First-principles data

Calculations on the (11-20) surface of SrIn2As2 (P63/mmc) (8.6 Å film) with PBEsol yield a conduction band minimum below the vacuum level of 3.46 eV. Calculations on the (100) face of Cu1 Mn2 Sn1 (Ama2) (8.6 Å film) with PBEsol yield a ⟨d_NN⟩ of 2.557 angstrom, a slab thickness d between the centres of the outermost atoms of 6.907 angstrom and a shortest interatomic contact of 2.448 angstrom. Calculations on Al incorporated on the Ga sublattice (Al(Ga)) (site 2 of 4) in As1 Ga7 P6 (Cm) (1 in 14) with SevenNet-0 (machine-learned potential) yield an energy of substitution of -0.48 eV. With PBE, we obtain for the (010) face of O8 Ti1 V3 (Immm) (9.7 Å film) a work function of 5.60 eV. With PBE, we obtain for Co2 Ge3 Ni1 Ti3 (Amm2) a ΔH_f of -0.61 eV atom⁻¹. Calculations on the (010) face of Au1 Cu1 Sb1 (Pmm2) (14.7 Å film) with WC yield an electronic DOS in a window of about ±0.2 eV centered on the Fermi energy of 0.331 states/eV per atom. With PBEsol, we obtain for the (112̄0) face of Mn1 Sb2 Si1 (P3m1) (8.1 Å film) a work function of 4.65 eV. With PBEsol, we obtain for the (110) face of Ca1 F1 H1 (F4̄3m) (9.5 Å film) a slab thickness d between the centres of the outermost atoms of 7.812 angstrom and a shortest interatomic contact of 2.223 angstrom. Calculations on Lu1 Nb1 O8 Si2 (I4̄m2) with PW91 yield a calculated energy band gap of 2.77 eV. With LDA, we obtain for the (112̄0) face of Al1 N3 Sc1 Y1 (P3m1) (6.3 Å film) an ionization energy of 3.64 eV. With PET-OMat-S (machine-learned potential), we obtain for a 2D slab of Nb1 S4 W1 (Pm) (1 layer) (remark: doubtful: it includes the strain energy of another functional's geometry) a ΔH_f of -0.94 eV atom⁻¹. Calculations on the (010) face of MnP-type PdSi (5.2 Å film) with r²SCAN (remark: doubtful: it includes the strain energy of another functional's geometry) yield a surface energy of 1.42 J m-2. With r²SCAN, we obtain for a sheet of FeI2 (P-3m1) (1 layer) (remark: not the ground state) an electronic DOS in a window of about ±0.2 eV centered on the Fermi energy of 0.890 states/eV per atom, a DOS spin polarization near E_F of -100 % and a largest local magnetic moment (spin contribution) of 3.505 Bohr magnetons. With r²SCAN, we obtain for a (100)-cut slab of Ir1 Si1 (about 8 Å thick, with Al for the outermost Si) a calculated energy band gap of 0.00 eV. When Cu (Fm-3m) is measured, a = 3.61 Å (fcc, 298 K). Calculations on Cu (Fm-3m) with PBEsol yield a cell length a of 3.577 angstrom. With PET-OMat-S+D3(BJ) (machine-learned potential), we obtain for B incorporated on the Si sublattice (B(Si)) (site 2 of 2) in α-Si₃N₄ (1 in 12) an energy of substitution of 2.15 eV. With PBE, we obtain for Ga substituting for As in Pd5InAs (P4/mmm) (1 in 4) an electronic DOS in a window of about ±0.4 eV centered on the Fermi energy of 0.266 states/eV per atom. Calculations on the (110) face of Fe1 Mn1 Ni2 (Pmmm) (6.3 Å film) with PBE yield a work function of 4.59 eV. With PBE+D3(BJ), we obtain for Al1 In1 S3 (Cm) a volume of 20.7 A^3/atom. Calculations on a neutral missing Pb atom (v(Pb)) in tetragonal PbTiO₃ (P4mm) (under +0.5% of biaxial strain in the (001) plane, 30-atom cell, from the pure elements) with rSCAN (remark: doubtful: it includes the strain energy of another functional's geometry) yield a defect formation energy of 5.42 eV. With PBEsol, we obtain for the (010) surface of InGaS3 (Cm) (3.8 Å film) an ionization energy of 5.74 eV. With PBE+D3(BJ), we obtain for S incorporated on the P sublattice (S(P)) in Al2 N1 P1 (C222) (under +0.8% of biaxial strain in the (110) plane (on the ordered crystal's own axes), 1 in 8) (remark: doubtful: it includes the strain energy of another functional's geometry) an energy of substitution of -1.51 eV. Calculations on the (10-10) surface of Sc2AlN3 (P-3m1) (10.8 Å film) with LDA yield a conduction band minimum below the vacuum level of 3.17 eV. With r²SCAN, we obtain for Pb substituting for Ge in Co3PdGeSi3 (R3) (1 in 4) an energy of substitution of 2.32 eV.